| Compound | Case | Theory | Remark | Result |
|---|---|---|---|---|
| bare (0001) face of beta-Si₃N₄ | N atom (bonded to 2 H and N) of intact adsorbed N2H4, 0.67 nm⁻² coverage | r2SCAN+rVV10 | the surface is metastable, as it has a lower form | bond length N-H 1.02 Å; bond length N-N 1.46 Å; height above the adsorbate-free surface's top heavy atom 2.4 Å |
| reaction Rh(acac)(cod)* + O* → Rh(CH3C(O)CHC(CH2)O)(cod)* + OH* on Rh(211) | acac: acetylacetonate, cod: 1,5-cyclooctadiene | harmonic transition-state theory on rev-vdW-DF2 | this method missed its lab check on barriers; the barrier may be too low, as DFT didn't follow the whole path; the barrier may be far too high, as the path may not begin at the reactant's lowest pose | log10 of the forward rate constant in s⁻¹ (200 °C, per site at unit coverages) 2.0; log10 of the forward rate constant in s⁻¹ (300 °C, per site at unit coverages) 3.8; log10 of the forward rate constant in s⁻¹ (400 °C, per site at unit coverages) 5.1; log10 of the backward rate constant in s⁻¹ (300 °C, per site at unit coverages) -1.3 |